Calculated properties

[DFT-r2SCAN] Ba₆Si₂O (space group P2₁/c, no. 14), (010) facet, Ba-terminated, with Ba and Si beneath: tensile surface stress averaged over directions = 0.6 N/m
[DFT-r2SCAN] ScZrAl₂ (space group P4/mmm, no. 123), (100) facet, terminated by a half layer of Al, with ScZr beneath: tensile surface stress averaged over directions = 1.2 N/m
[DFT-r2SCAN] Sc₃AgZn₂ (space group P4/mmm, no. 123), (100) facet, terminated by a half layer of AgZn₂, with 3 Sc beneath: tensile surface stress averaged over directions = 1.2 N/m
[DFT-r2SCAN] Ca₂Pt₂Ga (space group C2/c, no. 15), (110) facet, Ca-terminated, with Pt beneath: tensile surface stress averaged over directions = 0.9 N/m
[DFT-r2SCAN] Zr2TiAl (space group Fm-3m), (111) surface, ending in half a plane of Al over Zr: tensile surface stress averaged over directions = 2.4 N/m
[DFT-r2SCAN] α-cobalt (space group P6₃/mmc, no. 194), (101̄0) facet, Co-terminated, with Co beneath: tensile surface stress averaged over directions = 1.9 N/m
[DFT-r2SCAN] SrRuO₃ (SRO) (space group R3̄c, no. 167), (101̄1) facet, terminated by a half layer of SrO, with O beneath: tensile surface stress averaged over directions = 0.3 N/m
[DFT-r2SCAN] Ba₂Y₂O₅ (space group C2/m, no. 12), (100) facet, O-terminated, with Ba beneath: tensile surface stress averaged over directions = 1.8 N/m
[DFT-r2SCAN] KSb4F13 (space group I-4), (100) surface, ending in F over F, Sb and F: tensile surface stress averaged over directions = 0.0 N/m
[DFT-r2SCAN] VB₃ (space group R3̄m, no. 166), (101̄1) facet, B-terminated, with B and B beneath: tensile surface stress averaged over directions = 3.5 N/m
[DFT-r2SCAN] UFeSi (space group Pnma), (101) surface, ending in U over USi: tensile surface stress averaged over directions = 1.1 N/m
[DFT-r2SCAN] Hf₃SiN (space group Cmcm, no. 63), (100) facet, Hf₃SiN-terminated, with Hf₃SiN beneath: tensile surface stress averaged over directions = 1.8 N/m
[DFT-r2SCAN] SrAl2Ge2 (space group P-3m1), (0001) surface, ending in Al over Ge: tensile surface stress averaged over directions = 0.3 N/m
[DFT-r2SCAN] CuGaSnS₄ (space group I4̄, no. 82), (110) facet, terminated by a half layer of GaS₂, with CuSnS₂ beneath: tensile surface stress averaged over directions = 0.5 N/m
[DFT-r2SCAN] TiCu₂ (space group Cmcm, no. 63), (110) facet, Cu-terminated, with Ti beneath: tensile surface stress averaged over directions = 1.5 N/m
[r2SCAN+U] Ba₂VO₄ (space group I4/mmm, no. 139), (001) facet, BaO-terminated, with VO₂ beneath: tensile surface stress averaged over directions = 1.0 N/m
[DFT-r2SCAN] LiYW₂O₈ (lithium yttrium tungstate) (space group P2/c, no. 13), (011) facet, terminated by a half layer of Li₂O₂, with O beneath: tensile surface stress averaged over directions = 1.3 N/m
[DFT-r2SCAN] Rb2PaF7 (space group C2/c), (001) surface, ending in F over F and Rb: tensile surface stress averaged over directions = 0.5 N/m
[DFT-r2SCAN] NiTa3S6 (space group P6322), (10-10) surface, ending in NiTa2S4 over Ta2S4: tensile surface stress averaged over directions = -0.1 N/m
[r2SCAN+rVV10] stannite Cu₂CdSnTe₄, (001) facet, terminated by a half layer of Cu, with 2 Te beneath: tensile surface stress averaged over directions = 0.1 N/m
[DFT-r2SCAN] Co₂Pt₃ (space group I4/mmm, no. 139), (105) facet, Co₂Pt₃-terminated, with Co₂Pt₃ beneath: tensile surface stress averaged over directions = 2.7 N/m
[r2SCAN+rVV10] ZnC₄N₂S₄O₈F₁₂ (Zn(TFSI)2) (space group P2₁/c, no. 14), (100) facet, F-terminated, with F beneath: tensile surface stress averaged over directions = 0.0 N/m
[r2SCAN+rVV10] BaPd₂Se₄ (space group P2₁/m, no. 11), (001) facet, BaSe-terminated, with Se beneath: tensile surface stress averaged over directions = 0.1 N/m
[DFT-r2SCAN] Zr₅CoSb₃ (space group P6₃/mcm, no. 193), (0001) facet, terminated by a half layer of Zr₂Co, with Zr₃Sb₃ beneath: tensile surface stress averaged over directions = 1.9 N/m